First-principles data

Formula	Space group	Case	Theory	Remark	Result
a regular Al-O bond near the interface of amorphous Al2O3 on amorphous InGaZnO4	-	0.3 Å into the amorphous InGaZnO4 from interface 1, total charge 0, reaction: among the atoms of Al-O + H2, a step that breaks In-O, Zn-O, Zn-O and H-H and forms Zn-O, Zn-H, Zn-O and O-H	RPBE + transition-state theory with a kT/h prefactor	one path at one site in one model; a more direct path may be much lower; not checked against measurements	log10 of the zero-point-corrected forward rate per second (at 125 °C) -7.8; log10 of the zero-point-corrected forward rate per second (at 400 °C) 0.9; log10 of the zero-point-corrected reverse rate per second (at 125 °C) 3.6; log10 of the zero-point-corrected reverse rate per second (at 400 °C) 7.6
alpha-quartz silica	P3₂21	Si-site Zn, net spin 0 μB at charge 0 and 1 μB at charge -1	HSE06 hybrid DFT	a lower electronic state was found; such values missed their lab check	relaxation energy (charge 0, from the geometry of charge -1) 1.76 eV; relaxation energy (charge -1, from the geometry of charge 0) 5.22 eV
single Co adatom supported on a MoTe₂ monolayer sheet	-	-	rev-vdW-DF2	the same calculation in r2SCAN+rVV10 missed its lab check on metal adatoms; the adatom is metastable, as it's lower once it enters or rearranges the surface	adsorption energy from the free atom (negative if bound) -2.351 eV
bare molybdenum(110)	-	reaction C2H5S* → C2H4 + SH* at a full inhibitor layer of diethyl sulfide (bound by Et2S → C2H5S* + C2H5*; 2.6 per nm²), 1.54 nm² cell	r2SCAN+rVV10	the reference surface relaxed to a lower form; the saddle may be that of another motion	Bader charge of the reacting S atom at the transition state -0.87 e; Bader charge of the reacting H atom at the transition state 0.14 e